{"compound": "tetragonal Be12Pt", "space_group": "I4/mmm", "method": "DFT (r2SCAN)", "unscreened plasma energy of free electrons [eV]": 4.19, "least unscreened plasma energy over polarisations [eV]": 3.68, "lowest plasmon [eV]": 19.79, "sunlight absorbed by an opaque piece [%]": 49, "daylight through a 10 nm film [%]": 30, "width of hyperbolic range [eV]": 0.00}
{"compound": "Ba2RhZn3Ge4", "space_group": "P-4m2", "method": "DFT (r2SCAN)", "wavelength (dip in reflectance) [nm]": 620, "reflectance (dip in reflectance) [%]": 52}